crystal & space group & case & method & remark & result \\
\hline
Cs₂AgAuCl₂Br₄ & I4/mmm, tetragonal & I replacing Cl, 1 in 8 & HSE06 hybrid DFT & doubtful: it includes the strain energy of another functional's geometry & substitution energy E_sub 0.55 eV \\
InGaS2Se & Cmc21 & - & DFT-LDA & - & average volume per atom 22.5 Å³/atom \\
Sr₂Pt₂Al₃ & C2/m, monoclinic & (100)-oriented surface, 14.6 Å film & optB88-vdW & - & density of states within about 0.2 eV of the Fermi energy 0.517 states/eV per atom \\
VCr & Imma, orthorhombic & (110)-oriented surface, 9.4 Å film & r2SCAN meta-GGA & - & density of states within about 0.2 eV of the Fermi energy 0.973 states/eV per atom \\